DFT (r2SCAN) run on Na3Ta2NbN6 (space group C2/m) finished: electron density of states mass = 1.7 m_e, effective density of conduction states at 300 K = 5.5e+19 per cm³, distance to the next conduction band = 0.60 eV, hole mass = 0.43 m_e, hole density of states mass = 1.5 m_e, effective density of valence states at 300 K = 4.6e+19 per cm³
DFT (r2SCAN) run on V₂Ta₂RaO₁₁ (space group R3̄m) finished: electron density of states mass = 1.8 m_e, effective density of conduction states at 300 K = 6.3e+19 per cm³, distance to the next conduction band = 0.00 eV, hole mass = 2.5 m_e, hole density of states mass = 3.6 m_e, effective density of valence states at 300 K = 1.7e+20 per cm³
DFT (r2SCAN) run on RbNaMgP2O7 (space group Cmc21) finished: electron density of states mass = 0.56 m_e, effective density of conduction states at 300 K = 1.1e+19 per cm³, distance to the next conduction band = 1.40 eV, hole mass = 4.0 m_e, hole density of states mass = 11 m_e, effective density of valence states at 300 K = 9.6e+20 per cm³
DFT (r2SCAN) run on ReNa₂F₆ (space group P4₂/mnm) finished: electron density of states mass = 11 m_e, effective density of conduction states at 300 K = 9.5e+20 per cm³, distance to the next conduction band of its spin = 0.00 eV, distance to the conduction bottom of the other spin = 1.51 eV, hole mass = 18 m_e, hole density of states mass = 11 m_e
r²SCAN+rVV10 run on LuI₃ (lutetium iodide) (space group R3̄) finished: electron density of states mass = 6.7 m_e, effective density of conduction states at 300 K = 4.4e+20 per cm³, distance to the next conduction band = 0.03 eV, hole mass = 1.1 m_e, hole density of states mass = 1.9 m_e, effective density of valence states at 300 K = 6.4e+19 per cm³
r²SCAN+rVV10 run on NaTe3 (space group P-3c1) finished: electron density of states mass = 1.4 m_e, effective density of conduction states at 300 K = 4.4e+19 per cm³, distance to the next conduction band = 0.00 eV, hole mass = 0.77 m_e, hole density of states mass = 2.1 m_e, effective density of valence states at 300 K = 7.6e+19 per cm³
r²SCAN+rVV10 run on LiErIn2Cl6 (space group P21/c) finished: electron density of states mass = 1.4 m_e, effective density of conduction states at 300 K = 4e+19 per cm³, distance to the next conduction band = 0.00 eV, hole mass = 1.8 m_e, hole density of states mass = 3.4 m_e, effective density of valence states at 300 K = 1.6e+20 per cm³
r²SCAN+U+rVV10 run on MnTl₃Na₃Cl₈ (space group R3̄m) finished: electron density of states mass = 0.62 m_e, effective density of conduction states at 300 K = 1.2e+19 per cm³, distance to the next conduction band of its spin = 0.46 eV, hole mass = 1.7 m_e, hole density of states mass = 2.3 m_e, effective density of valence states at 300 K = 8.6e+19 per cm³
DFT (r2SCAN) run on FrTaP₂O₈ (space group C2/m) finished: electron density of states mass = 2.0 m_e, effective density of conduction states at 300 K = 7.2e+19 per cm³, distance to the next conduction band = 0.15 eV, hole mass = 4.9 m_e, hole density of states mass = 5.4 m_e, effective density of valence states at 300 K = 3.2e+20 per cm³
r²SCAN+rVV10 run on BiSrSe₂F (space group P4/nmm) finished: electron density of states mass = 0.97 m_e, effective density of conduction states at 300 K = 2.4e+19 per cm³, distance to the next conduction band = 0.00 eV, hole mass = 0.25 m_e, hole density of states mass = 1.4 m_e, effective density of valence states at 300 K = 3.9e+19 per cm³
r²SCAN+rVV10 run on C₉H₂₀Br₄ClN (space group I4̄) finished: electron density of states mass = 1.0 m_e, effective density of conduction states at 300 K = 2.6e+19 per cm³, distance to the next conduction band = 2.19 eV, hole mass = 3.1 m_e, hole density of states mass = 8.4 m_e, effective density of valence states at 300 K = 6.1e+20 per cm³
r²SCAN+U run on Fe₅Si₃O₁₂ (space group Cc) finished: electron density of states mass = 6.3 m_e, effective density of conduction states at 300 K = 3.9e+20 per cm³, distance to the next conduction band of its spin = 0.00 eV, distance to the conduction bottom of the other spin = 0.05 eV, hole mass = 35 m_e, hole density of states mass = 14 m_e
r²SCAN+U+rVV10 run on V₂Tl₃KCl₉ (space group C2/m) finished: electron density of states mass = 8.8 m_e, effective density of conduction states at 300 K = 6.5e+20 per cm³, distance to the next conduction band of its spin = 2.04 eV, hole mass = 12 m_e, hole density of states mass = 8.0 m_e, effective density of valence states at 300 K = 5.7e+20 per cm³
r²SCAN+U run on UFr₂Br₆ (space group Fm3̄m) finished: electron density of states mass = 8.2 m_e, effective density of conduction states at 300 K = 5.8e+20 per cm³, distance to the next conduction band of its spin = 0.01 eV, distance to the conduction bottom of the other spin = 1.01 eV, hole mass = 8.8 m_e, hole density of states mass = 3.7 m_e
r²SCAN+rVV10 run on NH₄CuPO₄·H₂O (space group P2₁/c) finished: electron density of states mass = 13 m_e, effective density of conduction states at 300 K = 1.2e+21 per cm³, distance to the next conduction band of its spin = 0.05 eV, distance to the conduction bottom of the other spin = 0.08 eV, hole mass = 28 m_e, hole mass within layers = 19 m_e
r²SCAN+rVV10 run on C₂₀H₁₂Cd₃N₂O₁₂ (space group P1̄) finished: electron density of states mass = 3.6 m_e, effective density of conduction states at 300 K = 1.7e+20 per cm³, distance to the next conduction band = 0.18 eV, hole mass = 5.9 m_e, hole density of states mass = 7.8 m_e, effective density of valence states at 300 K = 5.5e+20 per cm³
r²SCAN+rVV10 run on SnZnSbAs (space group R3m) finished: electron density of states mass = 0.44 m_e, effective density of conduction states at 300 K = 7.4e+18 per cm³, distance to the next conduction band = 0.82 eV, hole mass = 0.24 m_e, hole density of states mass = 0.70 m_e, effective density of valence states at 300 K = 1.5e+19 per cm³
r²SCAN+U run on NiLiK₃O₄ (space group C2/c) finished: electron density of states mass = 2.1 m_e, effective density of conduction states at 300 K = 7.8e+19 per cm³, distance to the next conduction band of its spin = 0.05 eV, distance to the conduction bottom of the other spin = 1.68 eV, hole mass = 12 m_e, hole density of states mass = 11 m_e
DFT (r2SCAN) run on AgDyFr₂F₆ (space group Fm3̄m) finished: electron density of states mass = 0.45 m_e, effective density of conduction states at 300 K = 7.7e+18 per cm³, distance to the next conduction band = 2.76 eV, hole mass = 3.9 m_e, hole density of states mass = 20 m_e, effective density of valence states at 300 K = 2.3e+21 per cm³
DFT (r2SCAN) run on Sc2(SO4)3 (space group R-3c) finished: electron density of states mass = 15 m_e, effective density of conduction states at 300 K = 1.5e+21 per cm³, distance to the next conduction band = 0.00 eV, hole mass = 3.7 m_e, hole density of states mass = 3.5 m_e, effective density of valence states at 300 K = 1.6e+20 per cm³
DFT (r2SCAN) run on Rh₂TaYSb₂ (space group Pmn2₁) finished: electron density of states mass = 1.6 m_e, effective density of conduction states at 300 K = 4.9e+19 per cm³, distance to the next conduction band = 0.00 eV, hole mass = 0.71 m_e, hole density of states mass = 1.3 m_e, effective density of valence states at 300 K = 3.6e+19 per cm³
DFT (r2SCAN) run on Tc₂CuTlO₈ (space group C2/m) finished: electron density of states mass = 1.5 m_e, effective density of conduction states at 300 K = 4.7e+19 per cm³, distance to the next conduction band = 0.27 eV, hole mass = 2.6 m_e, hole density of states mass = 2.6 m_e, effective density of valence states at 300 K = 1.1e+20 per cm³
DFT (r2SCAN) run on karrooite (magnesium dititanate) finished: electron density of states mass = 3.9 m_e, effective density of conduction states at 300 K = 2e+20 per cm³, distance to the next conduction band = 0.11 eV, hole mass = 2.1 m_e, hole density of states mass = 3.8 m_e, effective density of valence states at 300 K = 1.9e+20 per cm³
DFT (r2SCAN) run on CaKRbH₄ (space group I4mm) finished: electron density of states mass = 3.3 m_e, effective density of conduction states at 300 K = 1.5e+20 per cm³, distance to the next conduction band = 0.95 eV, hole mass = 3.0 m_e, hole density of states mass = 9.9 m_e, effective density of valence states at 300 K = 7.8e+20 per cm³
r²SCAN+rVV10 run on AlTe (space group P-3m1) finished: electron density of states mass = 1.2 m_e, effective density of conduction states at 300 K = 3.3e+19 per cm³, distance to the next conduction band = 0.61 eV, hole mass = 0.40 m_e, hole density of states mass = 0.67 m_e, effective density of valence states at 300 K = 1.4e+19 per cm³
r²SCAN+rVV10 run on YAg₂KBr₆ (space group R3) finished: electron density of states mass = 0.37 m_e, effective density of conduction states at 300 K = 5.7e+18 per cm³, distance to the next conduction band = 0.89 eV, hole mass = 1.3 m_e, hole density of states mass = 6.4 m_e, effective density of valence states at 300 K = 4e+20 per cm³
DFT (r2SCAN) run on KAcZn2H8 (space group P-3) finished: electron density of states mass = 3.2 m_e, effective density of conduction states at 300 K = 1.4e+20 per cm³, distance to the next conduction band = 0.00 eV, hole mass = 1.4 m_e, hole density of states mass = 3.7 m_e, effective density of valence states at 300 K = 1.8e+20 per cm³
r²SCAN+rVV10 run on AmFr₂Cl₈ (space group C2/m) finished: electron density of states mass = 15 m_e, effective density of conduction states at 300 K = 1.4e+21 per cm³, distance to the next conduction band of its spin = 0.00 eV, hole mass = 2.4 m_e, hole density of states mass = 6.2 m_e, effective density of valence states at 300 K = 3.9e+20 per cm³
r²SCAN+rVV10 run on DyGdBr₆ (space group C2) finished: electron density of states mass = 29 m_e, effective density of conduction states at 300 K = 3.9e+21 per cm³, distance to the next conduction band of its spin = 0.03 eV, distance to the conduction bottom of the other spin = 0.56 eV, hole mass = 1.5 m_e, hole mass within layers = 3.8 m_e
r²SCAN+U run on Fe₂Sr₃O₈ (space group R3̄m) finished: electron density of states mass = 6.4 m_e, effective density of conduction states at 300 K = 4.1e+20 per cm³, distance to the next conduction band of its spin = 0.52 eV, hole mass = 3.1 m_e, hole density of states mass = 9.1 m_e, effective density of valence states at 300 K = 6.9e+20 per cm³
r²SCAN+rVV10 run on NdTlTe₂ (space group R3̄m) finished: electron density of states mass = 2.1 m_e, effective density of conduction states at 300 K = 7.4e+19 per cm³, distance to the next conduction band = 0.92 eV, hole mass = 0.22 m_e, hole density of states mass = 0.22 m_e, effective density of valence states at 300 K = 2.5e+18 per cm³
r²SCAN+rVV10 run on C₁₁H₁₈O₄ (space group P2₁) finished: electron density of states mass = 8.2 m_e, effective density of conduction states at 300 K = 5.9e+20 per cm³, distance to the next conduction band = 0.01 eV, hole mass = 13 m_e, hole density of states mass = 8.0 m_e, effective density of valence states at 300 K = 5.7e+20 per cm³